Compound & System & Method & Remark & Result \\
\hline
amorphous SiO$_2$ with 4.1×10¹⁴ OH/cm² & ZrCl4 adsorbed, surface cell area 1.45 nm² & transition-state theory on ωB97M-V//r2SCAN+rVV10 & not checked against measurements; one patch of a glass that a learned potential made; the slab has a lower form & Arrhenius desorption activation energy of the intact molecule at 250 °C 1.31 eV; log10 of the rate constant for non-dissociative desorption in s⁻¹ at 150 °C 1.7; log10 of the rate constant for non-dissociative desorption in s⁻¹ at 250 °C 4.8; log10 of the rate constant for non-dissociative desorption in s⁻¹ at 350 °C 6.8; log10 of the rate constant for non-dissociative desorption in s⁻¹ at 450 °C 8.2 \\
amorphous Al2O3 with 7.2 OH per nm² & bis(cyclopentadienyl)dihydridomolybdenum adsorbed on a full inhibitor layer of acetylacetone (enol) (bound by Hacac + OH* → C5H7O2* + H2O; 3.6 per nm²), less one molecule per cell,, 1.11 nm² cell & transition-state theory on rev-vdW-DF2//r2SCAN+rVV10 & not checked against measurements; one patch of a glass that a learned potential made; the slab has a lower form; with estimated vibrations & Arrhenius desorption activation energy of the intact molecule at 250 °C 0.47 eV; log10 of the rate constant for non-dissociative desorption in s⁻¹ at 150 °C 11.4; log10 of the rate constant for non-dissociative desorption in s⁻¹ at 250 °C 12.5 \\
pristine Mo(110) & MoO2Cl2 adsorbed on a full inhibitor layer of N,N-dimethylaniline (bound by PhNMe2 → C8H10N* + ½ H2; 2.0 per nm²), less one molecule per cell,, surface cell area 1.54 nm² & transition-state theory on r2SCAN+rVV10 & not checked against measurements; with estimated vibrations & Arrhenius desorption activation energy of the intact molecule at 400 °C 4.62 eV; log10(A$_{des}$ / s⁻¹) for molecular desorption at 400 °C 18.2; log10 of the rate constant for non-dissociative desorption in s⁻¹ at 250 °C -26.4; log10 of the rate constant for non-dissociative desorption in s⁻¹ at 400 °C -16.4; log10 of the rate constant for non-dissociative desorption in s⁻¹ at 550 °C -10.1 \\
amorphous HfO$_2$ with 6.7×10¹⁴ OH/cm² & trichloro(cyclopentadienyl)hafnium adsorbed on a full inhibitor layer of bis(dimethylamino)dimethylsilane (bound by SiMe2(NMe2)2 + H* → SiC4H12N* + C2H7N; 1.7 per nm²), less one molecule per cell,, surface cell area 1.19 nm² & transition-state theory on optB88-vdW//r2SCAN+rVV10 & not checked against measurements; one patch of a glass that a learned potential made; with estimated vibrations & Arrhenius desorption activation energy of the intact molecule at 250 °C 1.23 eV; log10 of the rate constant for non-dissociative desorption in s⁻¹ at 150 °C 5.1; log10 of the rate constant for non-dissociative desorption in s⁻¹ at 250 °C 7.9; log10 of the rate constant for non-dissociative desorption in s⁻¹ at 350 °C 9.8 \\
pristine Co(0001) & bis(ethylcyclopentadienyl)ruthenium adsorbed on a full inhibitor layer of 3-hexyne (bound by hexyne → C6H9* + ½ H2; 3.4 per nm²), less one molecule per cell,, surface cell area 1.47 nm² & transition-state theory on rev-vdW-DF2//r2SCAN+rVV10 & not checked against measurements; with estimated vibrations & Arrhenius desorption activation energy of the intact molecule at 250 °C 0.61 eV; log10 of the rate constant for non-dissociative desorption in s⁻¹ at 150 °C 11.0; log10 of the rate constant for non-dissociative desorption in s⁻¹ at 250 °C 12.4 \\
pristine Ru(0001) & RuO4 adsorbed on a full inhibitor layer of 1,3-dimethylimidazol-2-ylidene (bound by IMe → C5H7N2* + ½ H2; 3.8 per nm²), less one molecule per cell,, surface cell area 1.57 nm² & transition-state theory on rev-vdW-DF2//r2SCAN+rVV10 & not checked against measurements; with estimated vibrations & Arrhenius desorption activation energy of the intact molecule at 250 °C 4.17 eV; log10 of the rate constant for non-dissociative desorption in s⁻¹ at 150 °C -31.9; log10 of the rate constant for non-dissociative desorption in s⁻¹ at 250 °C -22.4; log10 of the rate constant for non-dissociative desorption in s⁻¹ at 350 °C -16.0 \\
bare W(110) & HfCl4 adsorbed on a full inhibitor layer of butanoic acid (bound by nPrCOOH → C4H7O* + O* + ½ H2; 4.0 per nm²), less one molecule per cell,, 1.48 nm² cell & transition-state theory on rev-vdW-DF2//r2SCAN+rVV10 & not checked against measurements; with estimated vibrations & Arrhenius desorption activation energy of the intact molecule at 250 °C 1.65 eV; log10 of the rate constant for non-dissociative desorption in s⁻¹ at 150 °C -1.4; log10 of the rate constant for non-dissociative desorption in s⁻¹ at 250 °C 2.4; log10 of the rate constant for non-dissociative desorption in s⁻¹ at 350 °C 4.9 \\
amorphous WO$_3$ with 4.1 OH/nm² (model of the native oxide on W) & tricarbonyl(trimethylenemethane)ruthenium adsorbed on a full inhibitor layer of butylphosphonic acid (bound by BuPO3H2 + OH* → PC4H10O3* + H2O; 1.4 per nm²), surface cell area 1.46 nm² & transition-state theory on r2SCAN+rVV10 & not checked against measurements; one patch of a glass that a learned potential made; with estimated vibrations & Arrhenius desorption activation energy of the intact molecule at 250 °C 0.63 eV; log10(A$_{des}$ / s⁻¹) for molecular desorption at 250 °C 17.6; log10 of the rate constant for non-dissociative desorption in s⁻¹ at 150 °C 10.1; log10 of the rate constant for non-dissociative desorption in s⁻¹ at 250 °C 11.5; log10 of the rate constant for non-dissociative desorption in s⁻¹ at 350 °C 12.5 \\
amorphous TiO2 with 4.1 OH per nm² & MoCl5 adsorbed on a full inhibitor layer of bis(dimethylamino)dimethylsilane (bound by SiMe2(NMe2)2 + H* → SiC4H12N* + C2H7N; 2.0 per nm²), 1.46 nm² cell & transition-state theory on r2SCAN+rVV10 & not checked against measurements; one patch of a glass that a learned potential made; the adsorbed precursor is ionized, so this holds only at about one per cell; with estimated vibrations & Arrhenius desorption activation energy of the intact molecule at 400 °C 0.77 eV; log10(A$_{des}$ / s⁻¹) for molecular desorption at 400 °C 16.5; log10 of the rate constant for non-dissociative desorption in s⁻¹ at 250 °C 9.1; log10 of the rate constant for non-dissociative desorption in s⁻¹ at 400 °C 10.8; log10 of the rate constant for non-dissociative desorption in s⁻¹ at 550 °C 11.8 \\
pristine (100) surface of TiN & MoCl5 adsorbed on a full inhibitor layer of aniline (bound by aniline → C6H6N* + ½ H2; 4.5 per nm²), surface cell area 1.78 nm² & transition-state theory on rev-vdW-DF2//r2SCAN+rVV10 & not checked against measurements; it binds more strongly between the inhibitors; its electronic state is in doubt; the adsorbed precursor is ionized, so this holds only at about one per cell; with estimated vibrations & Arrhenius desorption activation energy of the intact molecule at 400 °C 0.81 eV; log10 of the rate constant for non-dissociative desorption in s⁻¹ at 250 °C 9.0; log10 of the rate constant for non-dissociative desorption in s⁻¹ at 400 °C 10.8; log10 of the rate constant for non-dissociative desorption in s⁻¹ at 550 °C 11.9 \\
non-crystalline Si$_3$N$_4$ with 4.3 surface NH$_2$ and 4.3 surface NH per square nanometer & dicarbonyl(methylcyclopentadienyl)(nitrosyl)molybdenum adsorbed, surface cell area 1.16 nm² & transition-state theory on r2SCAN+rVV10 & not checked against measurements; one patch of a glass that a learned potential made; the slab has a lower form & Arrhenius desorption activation energy of the intact molecule at 250 °C 0.76 eV; log10(A$_{des}$ / s⁻¹) for molecular desorption at 250 °C 18.1; log10 of the rate constant for non-dissociative desorption in s⁻¹ at 150 °C 9.0; log10 of the rate constant for non-dissociative desorption in s⁻¹ at 250 °C 10.7; log10 of the rate constant for non-dissociative desorption in s⁻¹ at 350 °C 11.9; log10 of the rate constant for non-dissociative desorption in s⁻¹ at 450 °C 12.7 \\
monoclinic ZrO$_2$(-111), hydroxylated (4.5 bridging OH per nm²) & tetrakis(dimethylamido)zirconium adsorbed on a full inhibitor layer of acetic acid (bound by AcOH + OH* → C2H3O2* + H2O; 4.5 per nm²), less one molecule per cell,, surface cell area 1.33 nm² & transition-state theory on optB88-vdW//r2SCAN+rVV10 & not checked against measurements; with estimated vibrations & Arrhenius desorption activation energy of the intact molecule at 250 °C 1.25 eV; log10 of the rate constant for non-dissociative desorption in s⁻¹ at 150 °C 7.4; log10 of the rate constant for non-dissociative desorption in s⁻¹ at 250 °C 10.3; log10 of the rate constant for non-dissociative desorption in s⁻¹ at 350 °C 12.2 \\
pristine Cu(111) & bis(hexafluoroacetylacetonato)copper adsorbed, surface cell area 1.48 nm² & transition-state theory on optB88-vdW//r2SCAN+rVV10 & not checked against measurements; a lower, reacted state exists; the adsorbed molecule has a nearly broken bond & Arrhenius desorption activation energy of the intact molecule at 250 °C 1.75 eV; log10 of the rate constant for non-dissociative desorption in s⁻¹ at 150 °C -4.3; log10 of the rate constant for non-dissociative desorption in s⁻¹ at 250 °C -0.3; log10 of the rate constant for non-dissociative desorption in s⁻¹ at 350 °C 2.4; log10 of the rate constant for non-dissociative desorption in s⁻¹ at 450 °C 4.3 \\
(3 NH$_2$ + 1 NH$_3$) per 4 top Al atoms on AlN(0001) & methoxo(methyl)bis(methylcyclopentadienyl)hafnium adsorbed, surface cell area 1.00 nm² & transition-state theory on HSE06-D3(BJ)//r2SCAN+rVV10 & not checked against measurements; the polar slab has an unscreened field & Arrhenius desorption activation energy of the intact molecule at 250 °C 0.80 eV; log10 of the rate constant for non-dissociative desorption in s⁻¹ at 150 °C 8.5; log10 of the rate constant for non-dissociative desorption in s⁻¹ at 250 °C 10.4; log10 of the rate constant for non-dissociative desorption in s⁻¹ at 350 °C 11.6; log10 of the rate constant for non-dissociative desorption in s⁻¹ at 450 °C 12.5 \\
wurtzite CoO(0001) with 5.7 bridging OH per nm² (a model of cobalt's native oxide) & MoO2Cl2 adsorbed, 1.40 nm² cell & transition-state theory on rev-vdW-DF2//r2SCAN+rVV10 & not checked against measurements; includes a rearrangement of the surface; this method nearly closes the oxide's gap & Arrhenius desorption activation energy of the intact molecule at 250 °C 2.53 eV; log10 of the rate constant for non-dissociative desorption in s⁻¹ at 150 °C -12.5; log10 of the rate constant for non-dissociative desorption in s⁻¹ at 250 °C -6.7; log10 of the rate constant for non-dissociative desorption in s⁻¹ at 350 °C -2.8; log10 of the rate constant for non-dissociative desorption in s⁻¹ at 450 °C 0.0 \\
a-Si$_2$N$_2$O with NH$_2$, OH and NH surface densities of 1.7, 3.4 and 3.4 nm⁻² & SiCl4 adsorbed, surface cell area 1.18 nm² & transition-state theory on r2SCAN+rVV10 & not checked against measurements; one patch of a glass that a learned potential made; the slab has a lower form & Arrhenius desorption activation energy of the intact molecule at 250 °C 0.33 eV; log10(A$_{des}$ / s⁻¹) for molecular desorption at 250 °C 15.6; log10 of the rate constant for non-dissociative desorption in s⁻¹ at 150 °C 11.7; log10 of the rate constant for non-dissociative desorption in s⁻¹ at 250 °C 12.4; log10 of the rate constant for non-dissociative desorption in s⁻¹ at 350 °C 12.9 \\